{"compound": "single gas-phase pair of neutral Lu and Re atoms", "system": "ΔE = E_pair − ΣE_atom, lowest electronic state identified", "method": "scalar-relativistic ωB97M-V", "remark": "not checked against measurements", "pair interaction energy at an interatomic distance of 0.9 Å [eV]": 437.3, "pair interaction energy at an interatomic distance of 1 Å [eV]": 257.5}
{"compound": "V-substituted SiGe (F-43m, 3.12% V occupancy on the Ge site, 7.3×10²⁰ cm⁻³)", "system": "ordered alloy, neutral dopants in a periodic supercell, undoped r2SCAN lattice parameters, without SOC", "method": "HSE06 on r2SCAN geometries", "remark": "not checked against measurements", "band center of the lowest majority-spin V d-derived CB state above the valence-band maximum [eV]": 1.29, "lower band edge of the lowest majority-channel V d resonance in the conduction band with respect to the VBM [eV]": 1.29, "majority-spin lowest V d band top in the conduction band, referenced to the valence band maximum [eV]": 1.29, "occupied fraction of the lowest V d-derived majority-spin level inside the conduction band [%]": 0.0, "vanadium share of the lowest majority-spin V d band in the conduction band [%]": 53}